DFT results

Task: estimate the WC result for Ga3AlNBi3 in Pmm2.
Answer: average DOS within approximately ±0.2 eV of the Fermi level 0.458 states/eV per atom

Task: estimate the r²SCAN result for Cs2SiS3 in C2/m (+3% uniaxial strain along [100]) (remark: doubtful).
Answer: harmonic average of the effective mass of holes over crystal directions 2.312 mₑ